Calculated properties

[r2SCAN+rVV10] a-Si3N4 with NH2 and NH surface densities of 4.3 and 4.3 nm⁻², band of the antisymmetric N-H stretch of weakly hydrogen-bonded NH2 bonded to Si (one mode per cell) at the reacting site after the step N-H* + SiMe3(NMe2) → N-SiMe3* + HNMe2, 1.2 nm² cell (remark: such values missed their lab check in r2SCAN+rVV10; one small patch, and a learned potential made the glass; the product may have lower forms): harmonic wavenumber = 3527 cm-1, harmonic wavenumber with D in place of H = 2595 cm-1
[PW6B95-D3(BJ) on a saddle from the learned potential OrbMol-v2] TaBr5 + GeH3 → TaBr4 + GeH3Br (abstraction, gas phase) (remark: not checked against measurements; DFT didn't confirm this saddle; strong spin-orbit coupling is left out): transition-state electronic energy relative to the separated reactants (doublet path) = -66.1 kJ/mol
[r2SCAN with HSE06 band edges] α-quartz GeO2 (P3_121), Pd(Ge) defect (remark: less sure for a partly filled d or f shell; a charge may not be stable; an unsure finite-size correction; the host's gap may be too narrow): transition level above valence band (-2/-4) = 5.46 eV, transition level below conduction band (-2/-4) = 0.02 eV
[HSE06-D3(BJ)//r2SCAN+rVV10] α-cristobalite SiO2(101) with 4.9 single silanols per nm², reaction O-SiH2(NEt2)* + NH3 → O-SiH(NH2)(NEt2)* + H2 (co-reactant's ligand exchange; following O-H* + SiH2(NEt2)2 → O-SiH2(NEt2)* + HNEt2; the grafted Si is bonded to one O of the surface), 1.63 nm² cell: calculated gap of the thin slab with its surface states (before the step) = 6.03 eV, highest occupied level of the slab (before the step, relative to vacuum) = -6.91 eV, lowest unoccupied level of the slab (before the step, relative to vacuum) = -0.88 eV, calculated gap of the thin slab with its surface states (at the transition state) = 5.00 eV, calculated gap of the thin slab with its surface states (after the step, with any gaseous product gone) = 5.06 eV, highest occupied level of the slab (after the step, with any gaseous product gone, relative to vacuum) = -5.95 eV
[optB86b-vdW on r2SCAN geometries] AlSc (Pm-3m), vacancy-assisted La migration, starting from La on Al's site and a vacancy of Al, whose lowest pair has La moved to Sc's site, rich limits set by the pure elements or spontaneous vacancies, ignoring other compounds (remark: the same calculation in r2SCAN missed its lab check; the whole cell distorts, so it may depend on the cell's size; may not be converged with the cell's size; an upper bound; diffusion in real samples may be far faster): activation energy of diffusion with equilibrium vacancies (Sc-rich) = 2.33 eV, activation energy of diffusion with equilibrium vacancies (Al-rich) = 3.28 eV
[r2SCAN+rVV10] single N atom adsorbed on Au(111): distance to the nearest Au atom (at the easiest hop's saddle) = 1.99 Å, height above the clean surface's outermost atom (at the easiest hop's saddle) = 1.15 Å, Bader charge (at the easiest hop's saddle) = -0.66 e, magnitude of its Hirshfeld spin moment (at the easiest hop's saddle) = 0.00 μB
[r2SCAN+rVV10//rev-vdW-DF2] Ru(dmbd)(CO)3 adsorbed on Al-terminated RuAl(100) precovered with 14.9 Al per nm², 1.61 nm² cell, dmbd: 2,3-dimethylbutadiene (remark: the same calculation in rev-vdW-DF2 missed its lab check on clean surfaces; the surface itself rearranges; an adsorbed state may be short-lived; the layer is metastable): adsorption energy (negative if bound) = -2.51 eV, change in adsorption energy from the clean surface (positive if weaker) = -1.27 eV
[r2SCAN ΔSCF] amorphous indium gallium oxide with an atomic In:Ga ratio of 1:2, O atom (neighbours Ga at 1.78 Å (which has 4 O), Ga at 1.79 Å (4 O); 3.12 Å from the defect) at an O vacancy (charge +2; the missing O was bonded to 2 In and 1 Ga; nearest metals In at 2.2 Å, In at 2.3 Å, Ga at 2.8 Å, Ga at 3.3 Å and Ga at 3.5 Å) (remark: not checked against measurements; a learned potential made the glass; includes a lasting rearrangement of the glass; without the cell's charged background, about 0.2 eV higher per unit of positive charge): core-level O 1s binding-energy shift (relative to its element's mean in the defect-free film) = -0.44 eV